Within r²SCAN+rVV10, lead chloride iodide [Pnma] is found to have a square root of the per-axis mean-square displacement (MSD) of Pb at 298 K of 0.187 angstrom, a square root of the per-axis mean-square displacement (MSD) of I at 298 K of 0.127 angstrom and a square root of the per-axis mean-square displacement (MSD) of Cl at 298 K of 0.128 angstrom.